Computed values

According to r²SCAN+rVV10, a C atom (in C5HF6O2; bonded to 3 F and C; one of 2 alike) of reacted hexafluoroacetylacetone (enol) (split into C5HF6O2 (on Hf) and H (on O)) on hydroxylated m-HfO₂(001) at a bridging OH coverage of 7.6 nm⁻² (coverage 0.95 × 10¹⁴ cm⁻²) (remark: other products may be lower) has an interatomic distance between bonded C and F atoms of 1.34 Å, a r(C-C) of 1.54 Å and a vertical distance above the highest heavy atom of the adsorbate-free surface of 4.5 Å.